With hybrid DFT (HSE06), we obtain for ZnCa4O5 (No. 79) (+1.8% [001]/[110] shear strain) a lowest ω_opt(Γ) (< 0 if imaginary) of 99.32 1/cm. Calculations on AgNbHf (No. 129) with hybrid DFT (HSE06) yield an E_form of -0.06 eV atom⁻¹. With DFT-PBEsol, we obtain for AlGaMgSeS2Te (No. 1) a m_e* of 0.26 mₑ. With DFT (r2SCAN), we obtain for In2TlNaCl4 (No. 10) a m_e* of 0.50 mₑ. Calculations on Cr2YGeSi (No. 107) with DFT (r2SCAN) (remark: not the ground state) yield a net magnetization of 1.24 μB/atom. With PBEsol+D3(BJ), we obtain for Ba2CdAl2O6 (C2/m) a cell volume per atom of 15.0 Å³ per atom. Calculations on SrCsH2F (No. 123) with DFT-PBEsol yield a calculated smallest valence-to-conduction band gap at the same k-point of 2.434 eV. Calculations on Zn2AgMg (No. 123) with SevenNet-0 (machine-learned potential) yield a lowest ω_opt(Γ) (< 0 if imaginary) of 73.18 1/cm. With HSE12, we obtain for TiNiRu5 (P4/mmm) (remark: without LO-TO splitting) a top zone-centre optical mode of 312 1/cm. With DFT-PBEsol, we obtain for Cd2TaTi (No. 123) a net magnetization of 0.21 μB/atom. Calculations on YSI (No. 166) with rev-vdW-DF2 (remark: without LO-TO splitting) yield a top zone-centre optical mode of 289 1/cm. Calculations on ZnCdMg2SeS3 (No. 8) with HISS yield a calculated energy gap of 3.28 eV.